Computed values

Compound & Symmetry & Method & Optical absorption per unit volume of a small spherical particle in water between 400 and 700 nm [μm²/μm³] & Optical absorption per unit volume of a small spherical particle in water between 700 and 1350 nm [μm²/μm³] \\
\hline
simple cubic antimony & - & r2SCAN+rVV10 & 2.7 & 0.81 \\
barium copper tin arsenide (BaCuSnAs2) & C2/m, No. 12 & r2SCAN+rVV10 & 10 & 6.5 \\
intermetallic MgPtAl4 & Cmcm, No. 63 & DFT-r2SCAN & 11 & 3.7 \\
intermetallic Sr2Au3In & Fmmm, No. 69 & DFT-r2SCAN & 33 & 11 \\
intermetallic Ta6W5Al & Immm, No. 71 & DFT-r2SCAN & 12 & 4.1 \\
intermetallic Sc4MgPt5 & P4/mmm, No. 123 & DFT-r2SCAN & 33 & 5.0 \\
intermetallic MoCuAl2 & Cmmm, No. 65 & DFT-r2SCAN & 14 & 6.3 \\
cesium copper selenide (Cs3Cu8Se6) & C2/m, No. 12 & DFT-r2SCAN & 6.9 & 2.2 \\
intermetallic Zr3Pt & Pm-3n, No. 223 & DFT-r2SCAN & 15 & 3.7 \\
ordered Mg0.7Zn0.3 & C2/m, No. 12 & DFT-r2SCAN & 5.9 & 1.6 \\
intermetallic TiRuRhIr & Pmmm, No. 47 & DFT-r2SCAN & 6.8 & 3.6 \\
Ag3Mg2SnS6 & C2/m & DFT-r2SCAN & 6.8 & 8.5 \\
barium platinum antimonide (Ba2PtSb3) & Fmmm, No. 69 & r2SCAN+rVV10 & 14 & 4.9 \\
Sc8P3OS4 & R-3m, No. 166 & DFT-r2SCAN & 18 & 20 \\
intermetallic MgZrPd2Ga2 & P-3m1, No. 164 & DFT-r2SCAN & 17 & 8.4 \\
palladium germanide (Pd3Ge4) & R-3m, No. 166 & DFT-r2SCAN & 15 & 4.2 \\
Sc4NCl6 & Pbam, No. 55 & DFT-r2SCAN & 24 & 12 \\
lanthanum gold silicide (La3Au2Si3) & Cmcm, No. 63 & DFT-r2SCAN & 16 & 6.3 \\
intermetallic TiV8 & I4/mmm, No. 139 & DFT-r2SCAN & 11 & 4.6 \\
BaCa4Ag5 & P4/mmm & DFT-r2SCAN & 38 & 9.3 \\
Mg3Cu2 & P-3m1 & DFT-r2SCAN & 20 & 3.6 \\
lanthanum germanide (La3Ge5) & P-62c, No. 190 & DFT-r2SCAN & 14 & 4.2 \\
intermetallic Ca4PdAg & C2/c, No. 15 & DFT-r2SCAN & 57 & 5.1 \\
Ca2Cu4Ga5 & Immm & DFT-r2SCAN & 18 & 4.7 \\
intermetallic LaPd6Al12 & R-3m, No. 166 & DFT-r2SCAN & 12 & 4.4 \\
iron niobium telluride (FeNbTe2) & P21/c, No. 14 & r2SCAN+rVV10 & 11 & 4.4 \\
SnBaTe2F & P4/nmm, No. 129 & r2SCAN+rVV10 & 15 & 4.6 \\
Ni7Sn2SiP2 & I4/mmm & DFT-r2SCAN & 16 & 3.5 \\
MgCu2-type Zn2Zr & - & DFT-r2SCAN & 19 & 4.8 \\
Mn8La21C12Sb7 & Fm-3m, No. 225 & DFT-r2SCAN & 14 & 6.7 \\
intermetallic CaPt3Al5 & Cmcm, No. 63 & DFT-r2SCAN & 27 & 4.0 \\
barium magnesium germanide (BaMg4Ge2) & P42/mnm, No. 136 & DFT-r2SCAN & 14 & 4.4 \\